Calculated properties

GGA-PBEsol predicts that lithium zirconium nitride (P-3m1) has a ΔHf of -1.3 eV atom⁻¹.

r²SCAN gives YScInN3 (I4mm) a hole effective mass mh* harmonically averaged over directions of 0.404 m_0.

r2SCAN+D3(BJ) predicts that the (101) surface plane of Na2Au (I4/mcm) (11.2-Å-thick slab) (remark: doubtful: it includes the strain energy of another functional's geometry) has a surface energy of 0.5 J m⁻².

PBE+D3(BJ) predicts that a neutral vacant lead site (site 2 of 2) in MgPb3I8 (P2/m) (24-atom supercell) has an average outward relaxation of the first-neighbor shell around the defect of -0.003 angstrom and a maximum atomic displacement in the host lattice of 0.154 angstrom.

revPBE predicts that the (010) surface plane of HfZr2CN2 (Immm) (9.2-Å-thick slab) has a work function of 2.3 eV.

GGA-PBEsol gives In4AlGaAs2Sb4 (Cm) a mixing enthalpy with respect to Imm2 In2AlAsSb2 and Imm2 In2GaAsSb2 of 0.310 meV atom⁻¹.

GGA-PBEsol predicts that the (0001) surface plane of Pt2Ni (P-3m1) (6.5-Å-thick slab) has a surface energy of 1.4 J m⁻².

HSE06@PBE predicts that a gold dopant on a magnesium site in sellaite (magnesium difluoride) ((001)-oriented, in-plane biaxial strain of +1.5%, 1 of 8 sites doped) has a computed occupied-unoccupied gap of 2.580 eV, a total magnetization of the cell of 1 μ_B and a largest on-site spin moment of 0.652 μ_B.

GGA-PBEsol gives Ba2SrPt3Sb3 (R32) a N(E) within ~0.2 eV of EF of 0.571 states/eV per atom.

PBE0@PBE gives NaMgF3 (Pnma) a computed energy band gap of 10.0 eV.

GGA-PBE gives Li6VBr7Cl (I4mm) a net magnetic moment μ of 0.2 μB per atom.

PBE+D3(BJ) predicts that In5GaSe6 (Cm) has a V/N of 28 A^3/atom.

HSE06@PBE gives a 2D sheet of BiSbSe2Te (R3m) (3-layer) an E_vac − E_VBM of 5.5 eV.

GGA-PBEsol gives the (110) surface of Ti2MoAl (Fm-3m) (4.4 Å film) a mean nearest-neighbor separation of 2.570 angstrom, a geometric slab thickness excluding atomic radii of 2.291 angstrom and a minimum atomic pair distance r_min of 2.535 angstrom.

GGA-PBEsol predicts that a (11-20)-oriented film of SrMg2CO (thickness t ≈ 8 Å (ordered-cell indices), Ca substitution at the outermost Sr sites) has a mean nearest-neighbor separation of 2.129 angstrom, a vertical distance between the top and bottom atoms of 6.058 angstrom and a distance from a substituted site to the nearest host atom in the film of 2.295 angstrom.

r²SCAN gives a neutral vacant tantalum site in cubic perovskite SrTaO3 (Pm-3m) (40-atom supercell) an average outward relaxation of the first-neighbor shell around the defect of 0.109 angstrom and a maximum atomic displacement in the host lattice of 0.284 angstrom.

WC predicts that the (110) surface of BaGe5 (Imma) (6.3 Å film) has a work function of 3.8 eV.

GGA-PBEsol predicts that a selenium dopant on a phosphorus site (next to 1 Si and 3 Zn) in zinc silicon diphosphide (R3m) (1 of 14 replaced) has a N(E) within ~0.4 eV of EF of 0.162 states/eV per atom.

GGA-PBEsol predicts that a (001)-oriented film of titanium disilicide (approximately 7 Å thick, with Sn on the outermost Si sites) has a work function of 4.1 eV.

GGA-PBEsol predicts that SiGe (Cm) has a computed widest DOS gap near the Fermi level EF of 0.403 eV and a computed occupied-unoccupied gap of 0.403 eV. As measured, Si0.5Ge0.5 (alloy, amorphous) has an optical gap of 1.45 eV (film, hydrogenated a-Si,Ge:H, about 50 at.% Ge, glow discharge, Tauc plot).

GGA-PBE gives a carbon dopant on a nitrogen site in willemite-II trisilicon tetranitride (1 of 16 replaced) a total magnetization of the cell of 1 μ_B and a largest on-site spin moment of 0.372 μ_B.

r²SCAN gives the (010) surface of alpha-PbF2 (Pnma) (7.7 Å film) an E_vac − E_CBM of 2.0 eV.

GGA-PBEsol predicts that a (11-20)-oriented film of thallium bismuth ditelluride (approximately 11 Å thick, with Sc on the outermost Bi sites) has a mean nearest-neighbor separation of 3.003 angstrom, a vertical distance between the top and bottom atoms of 9.124 angstrom and a distance from a substituted site to the nearest host atom in the film of 2.792 angstrom.

GGA-PBE predicts that the (001) surface plane of copper disulphide (Pa-3) (5.8-Å-thick slab) has a N(E) within ~0.2 eV of EF of 0.841 states/eV per atom.